Calculated properties

PBEsol run on AgCu in Fd-3m, #227, fixed PdAg cell (remark: doubtful) finished: density of states N(E) averaged over approximately E_F ± 0.2 eV = 0.328 states/eV per atom
r²SCAN run on CaYSb in P4/nmm finished: density of states N(E) averaged over approximately E_F ± 0.2 eV = 0.695 states/eV per atom, intraband plasma frequency ω_p (isotropic average) = 1.549 eV, in-plane Drude plasma frequency = 1.581 eV, orientation-averaged ρλ product = 53.36 10⁻¹⁶ Ω m², resistivity–mean free path product in the basal plane = 47.51 10⁻¹⁶ Ω m²